Calculations on a 2D sheet of ordered Bi₂S₁.₅Se₁.₅ (space group C2/m, #12) (1L nanosheet) with PBE+D3 (remark: doubtful: it includes the strain energy of another functional's geometry) yield an E_form of -0.36 eV atom⁻¹.

Calculations on vacancy-ordered double perovskite PbCs₂Cl₆ with PET-MAD-S 1.6 (machine-learned potential) yield an E_form of -1.63 eV atom⁻¹.

With PBE, we obtain for a 2D sheet of 3R-NbS₂ (1L nanosheet) (remark: doubtful: it includes the strain energy of another functional's geometry) an E_form of -1.12 eV atom⁻¹.

Calculations on Ti₂PbSrO₆ (space group P4mm, #99) with PBEsol yield an E_form of -2.79 eV atom⁻¹.